Simulation summary

Task: estimate the HSE result for a neutral Ag-on-Sc antisite (4-fold site) in Sc6AgTe2 (space group P-62m) (27-atom cell).
Answer: DOS near EF (about ±0.4 eV) 0.685 states/eV per atom

Task: estimate the GGA-PBEsol result for the Be(Si) defect in tantalum disilicide (TaSi2) (space group P3_112, trigonal) (1 in 18).
Answer: DOS near EF (about ±0.4 eV) 0.280 states/eV per atom